According to PET-MAD-S 1.6 (machine-learned potential), Ga₄AlBAs₆ (No. 156) has an elastic stiffness coefficient c44 of 41.82 GPa, a Poisson's ratio from the Hill-averaged bulk and shear moduli of 0.237, an empirical-model Hv of 6.883 GPa, a polycrystalline longitudinal elastic wave velocity vl of 5.148 km/s, an isotropic aggregate VS of 3.022 km/s and a Debye temperature derived from elastic moduli of 360.1 K.
At the SevenNet-l3i5 (machine-learned potential) level, Ca₂Cu₃Sn (No. 166) shows an elastic stiffness coefficient c44 of 20.35 GPa, a Poisson's ratio from the Hill-averaged bulk and shear moduli of 0.330, a polycrystalline longitudinal elastic wave velocity vl of 4.138 km/s, an isotropic aggregate VS of 2.084 km/s and a Debye temperature derived from elastic moduli of 258.1 K.
At the HSE06 hybrid DFT level, HfZrRuZn (No. 139) shows an elastic stiffness coefficient c44 of 80.17 GPa, a Poisson's ratio from the Hill-averaged bulk and shear moduli of 0.274, a polycrystalline longitudinal elastic wave velocity vl of 5.036 km/s, an isotropic aggregate VS of 2.812 km/s and a Debye temperature derived from elastic moduli of 358.0 K.
According to MACE-MPA-0 (machine-learned potential), BaPdN (No. 131) has an elastic stiffness coefficient c44 of 22.53 GPa, a Poisson's ratio from the Hill-averaged bulk and shear moduli of 0.309, a polycrystalline longitudinal elastic wave velocity vl of 3.846 km/s, an isotropic aggregate VS of 2.022 km/s and a Debye temperature derived from elastic moduli of 241.3 K.
According to DFT (PBEsol), CaLaAgGa (No. 216) has an elastic stiffness coefficient c44 of 33.17 GPa, a Poisson's ratio from the Hill-averaged bulk and shear moduli of 0.302, a polycrystalline longitudinal elastic wave velocity vl of 3.789 km/s, an isotropic aggregate VS of 2.017 km/s and a Debye temperature derived from elastic moduli of 229.2 K.
At the PET-MAD-S 1.6 (machine-learned potential) level, Cd3Mg3Se5Te (P3m1) shows an elastic stiffness coefficient c44 of 14.07 GPa, a Poisson's ratio from the Hill-averaged bulk and shear moduli of 0.341, a polycrystalline longitudinal elastic wave velocity vl of 3.863 km/s, an isotropic aggregate VS of 1.898 km/s and a Debye temperature derived from elastic moduli of 207.3 K.
At the SevenNet-l3i5 (machine-learned potential) level, Cs₂NiBr₅ (No. 107) shows an elastic stiffness coefficient c44 of 5.14 GPa, a Poisson's ratio from the Hill-averaged bulk and shear moduli of 0.334, a polycrystalline longitudinal elastic wave velocity vl of 2.040 km/s, an isotropic aggregate VS of 1.019 km/s and a Debye temperature derived from elastic moduli of 100.3 K.
According to revPBE0, Rb₃K₂AgSb₂ (No. 166) has an elastic stiffness coefficient c44 of 3.57 GPa, a Poisson's ratio from the Hill-averaged bulk and shear moduli of 0.292, a polycrystalline longitudinal elastic wave velocity vl of 2.569 km/s, an isotropic aggregate VS of 1.392 km/s and a Debye temperature derived from elastic moduli of 133.5 K.
At the PET-OMat-S (machine-learned potential) level, ScNiAl (No. 189) shows an elastic stiffness coefficient c44 of 70.85 GPa, a Poisson's ratio from the Hill-averaged bulk and shear moduli of 0.316, a polycrystalline longitudinal elastic wave velocity vl of 6.021 km/s, an isotropic aggregate VS of 3.125 km/s and a Debye temperature derived from elastic moduli of 414.2 K.
According to MACE-MPA-0 (machine-learned potential), Mg2Hg2ZnS5 (I-4m2) has an elastic stiffness coefficient c44 of 28.88 GPa, a Poisson's ratio from the Hill-averaged bulk and shear moduli of 0.341, a polycrystalline longitudinal elastic wave velocity vl of 4.168 km/s, an isotropic aggregate VS of 2.046 km/s and a Debye temperature derived from elastic moduli of 237.0 K.
At the MACE-MPA-0 (machine-learned potential) level, Ta₂HfVN₄ (No. 99) shows an elastic stiffness coefficient c44 of 74.59 GPa, a Poisson's ratio from the Hill-averaged bulk and shear moduli of 0.347, a polycrystalline longitudinal elastic wave velocity vl of 5.981 km/s, an isotropic aggregate VS of 2.897 km/s and a Debye temperature derived from elastic moduli of 440.7 K.
At the PET-OMat-S (machine-learned potential) level, Cs₃RbS₂ (No. 115) shows an elastic stiffness coefficient c44 of 3.32 GPa, a Poisson's ratio from the Hill-averaged bulk and shear moduli of 0.319, a polycrystalline longitudinal elastic wave velocity vl of 2.512 km/s, an isotropic aggregate VS of 1.295 km/s and a Debye temperature derived from elastic moduli of 121.4 K.
According to PET-OMat-S (machine-learned potential), FePtF₆ (No. 148) has an elastic stiffness coefficient c44 of 36.60 GPa, a Poisson's ratio from the Hill-averaged bulk and shear moduli of 0.225, a polycrystalline longitudinal elastic wave velocity vl of 3.279 km/s, an isotropic aggregate VS of 1.952 km/s and a Debye temperature derived from elastic moduli of 269.5 K.
According to DFT (PBEsol), HgZnSe₂ (No. 156) has an elastic stiffness coefficient c44 of 16.28 GPa, a Poisson's ratio from the Hill-averaged bulk and shear moduli of 0.350, a polycrystalline longitudinal elastic wave velocity vl of 3.416 km/s, an isotropic aggregate VS of 1.639 km/s and a Debye temperature derived from elastic moduli of 186.4 K.
At the PET-MAD-S 1.6 (machine-learned potential) level, IrPtCu₆ (No. 123) shows an elastic stiffness coefficient c44 of 111.0 GPa, a Poisson's ratio from the Hill-averaged bulk and shear moduli of 0.310, a polycrystalline longitudinal elastic wave velocity vl of 4.573 km/s, an isotropic aggregate VS of 2.401 km/s and a Debye temperature derived from elastic moduli of 345.7 K.
According to PET-MAD-S 1.6 (machine-learned potential), MgSc3Ag2 (P4/mmm) has an elastic stiffness coefficient c44 of 44.48 GPa, a Poisson's ratio from the Hill-averaged bulk and shear moduli of 0.295, a polycrystalline longitudinal elastic wave velocity vl of 4.580 km/s, an isotropic aggregate VS of 2.469 km/s and a Debye temperature derived from elastic moduli of 297.4 K.
At the PET-OMat-S (machine-learned potential) level, Ta₃Cr₅ (No. 123) shows an elastic stiffness coefficient c44 of 64.27 GPa, a Poisson's ratio from the Hill-averaged bulk and shear moduli of 0.343, a polycrystalline longitudinal elastic wave velocity vl of 5.185 km/s, an isotropic aggregate VS of 2.534 km/s and a Debye temperature derived from elastic moduli of 351.1 K.
According to PET-OMat-S (machine-learned potential), NiTa₇ (No. 123) has an elastic stiffness coefficient c44 of 44.91 GPa, a Poisson's ratio from the Hill-averaged bulk and shear moduli of 0.390, a polycrystalline longitudinal elastic wave velocity vl of 3.993 km/s, an isotropic aggregate VS of 1.696 km/s and a Debye temperature derived from elastic moduli of 220.4 K.
According to Stillinger-Weber (force field), Hg₇S₆Se (No. 160) has an elastic stiffness coefficient c44 of 21.03 GPa, a Poisson's ratio from the Hill-averaged bulk and shear moduli of 0.342, a polycrystalline longitudinal elastic wave velocity vl of 3.528 km/s, an isotropic aggregate VS of 1.730 km/s and a Debye temperature derived from elastic moduli of 196.5 K.
According to MACE-MPA-0 (machine-learned potential), ZnTl₂SnP₄ (No. 121) has an elastic stiffness coefficient c44 of 28.15 GPa, a largest normal-mode wavenumber at the simulation cell's Brillouin-zone center of 296.8 1/cm, a Poisson's ratio from the Hill-averaged bulk and shear moduli of 0.350, a polycrystalline longitudinal elastic wave velocity vl of 3.933 km/s, an isotropic aggregate VS of 1.891 km/s and a Debye temperature derived from elastic moduli of 215.3 K.
According to MACE-MPA-0 (machine-learned potential), Mg₅Co (No. 123) (remark: doubtful: it relaxed to a cell whose proportions differ from the given one's by over 8%) has an elastic stiffness coefficient c44 of 30.04 GPa, a Poisson's ratio from the Hill-averaged bulk and shear moduli of 0.295, a polycrystalline longitudinal elastic wave velocity vl of 5.417 km/s, an isotropic aggregate VS of 2.923 km/s and a Debye temperature derived from elastic moduli of 359.1 K.
According to DFT (PBEsol), CaZrPd₂ (No. 123) has an elastic stiffness coefficient c44 of 28.16 GPa, a Poisson's ratio from the Hill-averaged bulk and shear moduli of 0.330, a polycrystalline longitudinal elastic wave velocity vl of 4.255 km/s, an isotropic aggregate VS of 2.144 km/s and a Debye temperature derived from elastic moduli of 263.5 K.
According to PET-OMAD-S (machine-learned potential), InAl₄N₂As₃ (No. 119) has an elastic stiffness coefficient c44 of 47.76 GPa, a Poisson's ratio from the Hill-averaged bulk and shear moduli of 0.316, an empirical-model Hv of 6.045 GPa, a polycrystalline longitudinal elastic wave velocity vl of 5.776 km/s, an isotropic aggregate VS of 2.996 km/s and a Debye temperature derived from elastic moduli of 383.1 K.
According to PET-MAD-S 1.6 (machine-learned potential), MgCdGe2P4 (I-4) has an elastic stiffness coefficient c44 of 45.56 GPa, a Poisson's ratio from the Hill-averaged bulk and shear moduli of 0.290, a polycrystalline longitudinal elastic wave velocity vl of 5.472 km/s, an isotropic aggregate VS of 2.977 km/s and a Debye temperature derived from elastic moduli of 351.1 K.